Computed values

| compound | space group | theory | result |
|---|---|---|---|
| Fe4CoPt3 | I4/mmm, no. 139 | r2SCAN meta-GGA | bulk elastic modulus 204 GPa |
| Co3TeI7 | P1, no. 1 | r2SCAN+U+rVV10 shifted to the HSE06 gap | long-wavelength refractive index 2.75; high-frequency dielectric constant 7.58; 589 nm refractive index 2.47; optical birefringence (λ → ∞) 0.590; refractive-index anisotropy at 589 nm 0.243; direct-transition absorption onset at α = 1 × 10⁴ cm⁻¹ 0.67 eV |
| CoTiF6 | C2/m | r2SCAN+U | ∂Eg/∂p -19.5 meV/GPa; calculated bandgap volume deformation potential αV 0.49 eV; calculated rate of change of the minimum vertical gap with the natural logarithm of volume 0.97 eV; volume dependence of the magnetic moment, ∂ln m/∂ln V -0.01; hydrostatic bulk modulus 24.9 GPa |
| SrYIn | Pnma, no. 62 | r2SCAN meta-GGA | distance to the convex hull 27 meV atom⁻¹; cohesive energy Ec 3.23 eV/atom; calculated density 4.69 g/cm³ |
| Ce2Rh3Ge5 | Ibam, no. 72 | r2SCAN meta-GGA | electron occupation of the 5d subshell per cerium atom 2.3; cerium 5d band centre (filled states only, Fermi level at zero) -2.75 eV; electron occupation of the 4f subshell per cerium atom 1.1; cerium 4f band centre (filled states only, Fermi level at zero) -0.37 eV; electron occupation of the 4d subshell per rhodium atom 8.3; rhodium 4d band centre (filled states only, Fermi level at zero) -2.89 eV |
| Rb2PuSe3 | C2/m | r2SCAN+rVV10 | saturation magnetic polarisation Js 0.24 T |
| C10H7Cl2NO | P-1, no. 2 | r2SCAN+rVV10 | C24 1.5 GPa; C25 -1.4 GPa; C26 -6.1 GPa; C34 0.5 GPa; C35 -6.1 GPa; C36 -0.5 GPa |
| chromium germanium carbide MAX phase | - | r2SCAN meta-GGA | electron occupation of the 3d subshell per chromium atom 5.0; chromium 3d band centre (filled states only, Fermi level at zero) -2.75 eV; electron occupation of the 4s subshell per germanium atom 1.4; germanium 4s band centre (filled states only, Fermi level at zero) -8.96 eV; electron occupation of the 4p subshell per germanium atom 2.8; germanium 4p band centre (filled states only, Fermi level at zero) -3.69 eV |